Calculated properties

B on the Si site at the (114)[11̄0] symmetric tilt grain boundary in C11b WSi₂, most stable site, one solute atom per 0.82 nm² | DFT-r2SCAN | smallest B-Si spacing around the B solute 2.16 angstrom | smallest B-W spacing around the B solute 2.26 angstrom | QTAIM charge of the B solute -0.91 e | Voronoi volume VV of solute B 11.7 Å³